Calculated properties

Crystal, Method, Remark, Result
the gas-phase protolysis WO2Cl2 + (CH3)3CNH2 → WO2((CH3)3CNH)Cl + HCl, PBE0-D3(BJ)//ωB97X-D3(BJ), the same calculation in ωB97M-V missed its lab check on activation energies, ΔH‡(298 K) relative to separated reactants on the singlet surface 22.5 kJ mol⁻¹
gas-phase abstraction SiH(N(CH3)2)3 + CH3 → SiH(N(CH2)(CH3))(N(CH3)2)2 + CH4, ωB97M-V//ωB97X-D3(BJ), this method missed its lab check on activation energies, activation enthalpy ΔH‡ at 298 K for the doublet pathway from isolated reactants 32.8 kJ mol⁻¹
exchange reaction TaI5(g) + GeH4(g) → TaHI4(g) + GeH3I(g), PBE0-D3(BJ)//ωB97X-D3(BJ), not checked against measurements, ΔH‡(298 K) relative to separated reactants on the singlet surface 62.5 kJ mol⁻¹
reaction of RhF6 with H2O2 to form Rh(OOH)F5 and HF in the gas phase, ωB97M-V//ωB97X-D3(BJ), "this method missed its lab check on activation energies; part of the path wasn't followed, so the barrier may be higher", activation enthalpy ΔH‡ at 298 K for the doublet pathway from isolated reactants -35.6 kJ mol⁻¹